First-principles data

formula & symmetry & case & functional & remark & result \\
\hline
initially bare 4H-SiC(11-20) slab + 3.7 Br nm⁻² & - & 1.07 nm² supercell & r2SCAN+rVV10 & - & number of broken back bonds in the cell 0 \\
bixbyite In2O3 & Ia-3 & (N_O + Zn_In) complex, charge -1, spin 1/2, on the In site with 6 O at a mean 2.19 Å, about C1 symmetry, nucleus: In with 1 N at 2.11 Å and 5 O at 2.20 to 2.23 Å, 2.11 Å from the atom with the most spin & r2SCAN on HSE06 geometries & - & quadrupole coupling eQVzz/h of ¹¹⁵In -208 MHz; net spin on the atom (in its Voronoi cell) -0.008 electrons \\
Co at the Σ5 (001) twist grain boundary in fcc Ir & - & substituting for Ir, 2.71 solute atoms per nm² & DFT-LDA & the functionals differ on the solute's moment & magnetic moment of the Co solute 0.69 μB \\
ordered Mg0.75Cd0.25Te & P-43m & Ag_Cd, atomically ordered alloy & DD-RSH-CAM & this charge state isn't settled & distance from the Ag atom to its nearest neighbour, Te (charge +2) 2.65 Å; displacement of the Ag atom from the lattice site (charge +2) 1.02 Å; distance from the Ag atom to its nearest neighbour, Te (charge 0) 2.80 Å; displacement of the Ag atom from the lattice site (charge 0) 0.06 Å; distance from the Ag atom to its nearest neighbour, Te (charge -1) 2.83 Å; displacement of the Ag atom from the lattice site (charge -1) 0.01 Å \\
bimolecular gas-phase exchange MoF6 + In(CH3)3 → Mo(CH3)F5 + In(CH3)2F & - & - & transition-state theory with Eckart tunneling on PBE0-D3(BJ)//ωB97X-D3(BJ) (ωB97X-V for some structures) & not checked against measurements; the pair may be trapped as a complex & log10 of the rate constant in cm³ molecule⁻¹ s⁻¹ (100 °C, high-pressure limit) -20.4; log10 of the rate constant in cm³ molecule⁻¹ s⁻¹ (200 °C, high-pressure limit) -19.3; log10 of the rate constant in cm³ molecule⁻¹ s⁻¹ (300 °C, high-pressure limit) -18.6; log10 of the rate constant in cm³ molecule⁻¹ s⁻¹ (400 °C, high-pressure limit) -18.1 \\
CCHCH2CCCHCHC on O-precovered Rh(211) (5.6 O/nm²) & - & supercell area of 1.07 nm² & rev-vdW-DF2 & this method missed its lab check on clean surfaces; the surface itself rearranges; the layer rearranges into a higher form than its reference, and a lower one may exist; the search may have missed a lower arrangement of the layer & formation energy (against CH4(g) and H2(g)) 8.66 eV; change in adsorption energy from the clean surface (positive if weaker) 1.44 eV \\
a-InZnO (In:Zn = 1:2) & - & O atom (neighbours Zn at 1.99 Å (which has 4 O), Zn at 2.09 Å (4 O), In at 2.10 Å (5 O), In at 2.25 Å (6 O); 1.68 Å from the defect) at an O vacancy (charge +2; the missing O was bonded to 2 In and 2 Zn; nearest metals Zn at 1.9 Å, In at 1.9 Å, Zn at 2.0 Å, In at 2.5 Å and Zn at 3.0 Å) & HSE06 on r2SCAN geometries & such values missed their lab check; a learned potential made the glass & quadrupole coupling C_Q of ¹⁷O -3.05 MHz; field-gradient asymmetry η 0.15 \\
monoclinic HfO2 & P21/c & (C_O + Sn_Hf) complex, O site in a shell of 4 Hf, mean radius 2.20 Å, charge states -1 and -2 with net moments of 1 μB and 0 μB respectively & HISS & one charge is never the lowest (negative U); such values missed their lab check & vertical emission energy if radiative (electron capture at charge -1) 1.80 eV; vertical photoionization energy (electron release from charge -2) 3.90 eV \\
the reaction Si3H8* → SiH3SiH2SiH2* + H* on Co/Si-terminated CoSi(100) precovered with 0.6 iPr-dad per nm² & - & 1.56 nm² cell, iPr-dad: 1,4-diisopropyl-1,4-diazabutadiene & harmonic transition-state theory on rev-vdW-DF2 & this method missed its lab check on clean surfaces' barriers; an adsorbate has partly split; an adsorbed state may be short-lived; it may split as it lands & log10 of the forward rate constant in s⁻¹ (200 °C) 10.0; log10 of the forward rate constant in s⁻¹ (300 °C) 10.6; log10 of the forward rate constant in s⁻¹ (400 °C) 11.0 \\
monoclinic ZrO2 & P21/c & Mg on Zr's site next to N on O's site, charge +2, spin 1/2, on the O site with 3 Zr at a mean 2.09 Å, about C1 symmetry, nucleus: Mg with 4 O at 1.94 to 2.03 Å and 1 N at 2.03 Å, part of the defect, 2.03 Å from the atom with the most spin & HSE & the isotropic part lacks core polarization & principal ²⁵Mg hyperfine value (smallest in size) -10.2 MHz; principal ²⁵Mg hyperfine value (middle in size) -10.2 MHz; principal ²⁵Mg hyperfine value (largest in size) -14.7 MHz \\
Ta & Im-3m & randomly placed Ru atoms on Ta sites, 6.0 per 100 lattice sites & r2SCAN on PBEsol geometries & - & rough share of the projected density of states at the Fermi level (on Ta) 97 %; rough share of the projected density of states at the Fermi level (on Ru) 3 % \\
cyclo[CCCCHCHCH] adsorbed on Si-terminated tetragonal WSi2(112) precovered with 14.5 Si per nm² & - & supercell area of 1.24 nm² & rev-vdW-DF2 & the surface itself rearranges; the layer rearranges into a lower form than its reference; the search may have missed a lower arrangement of the layer & shortest bond from adsorbate C to surface Si 1.88 Å; longest C-C bond length within the adsorbate 1.42 Å; C-H bond length within the adsorbate 1.09 Å \\
interstitially incorporated Ru in amorphous Si2N2O & - & charge q = 0, average of all cells & r²SCAN & a learned potential made the glass; an electronic state is unsure & Bader charge of Ru (at the transition state of migration) 0.02 e; net spin moment (at the transition state of migration) 2 μB; strain energy of the glass (at the transition state of migration) 1.62 eV \\
a-InGaO (In:Ga = 1:5) & - & Ga atom (bonded to 4 O; 3.00 Å from the defect) at interstitial H (charge +1; as a hydroxyl; nearest metals Ga at 2.3 Å, Ga at 2.5 Å, In at 2.5 Å, Ga at 2.6 Å and Ga at 3.0 Å) & r²SCAN & not checked against measurements; a learned potential made the glass; without the cell's charged background, about 0.2 eV higher per unit of positive charge; with the core hole its sign may differ & initial-state Ga 1s binding-energy shift (relative to its element's mean in the defect-free film) -0.21 eV; initial-state Ga 1s binding-energy shift (relative to the same atom without the defect) -0.13 eV \\
a-GaZnO (Ga:Zn = 1:5) & - & O atom (bonded to 1 Ga and 2 Zn; 3.07 Å from the defect) at an O vacancy (charge +2; the missing O was bonded to 4 Zn; nearest metals Zn at 2.1 Å, Zn at 2.4 Å, Zn at 2.6 Å, Zn at 3.0 Å and Ga at 3.2 Å) & r²SCAN & such values missed their lab check; a learned potential made the glass; includes a lasting rearrangement of the glass & quadrupole coupling C_Q of ¹⁷O 2.66 MHz; field-gradient asymmetry η 0.39 \\
H3PO4-induced splitting of YCl2(H2O)-OY(OH)2(H2O) (Y2O3 model cluster) at its Y–O bond under aqueous conditions & - & microsolvated by 3 extra waters, 1 mol/L etchant, metal binds the entering ligand first & ωB97M-V/SMD//B3LYP-D4 & this method missed its lab check; the metal has fewer neighbors than in many solids, so may react far more easily than its film; the metal may hold too few waters; ωB97M-V's barriers on metals are below measured ones; forms with a further bridge, which can be much lower, were left out & gas-phase electronic part of the Gibbs energy barrier at 25 °C 47.5 kJ/mol; continuum solvation part of the Gibbs energy barrier at 25 °C 2.7 kJ/mol; zero-point part of the Gibbs energy barrier at 25 °C -3.6 kJ/mol; thermal enthalpy part of the Gibbs energy barrier at 25 °C -4.0 kJ/mol; entropic (-TΔS) part of the Gibbs energy barrier at 25 °C 7.4 kJ/mol \\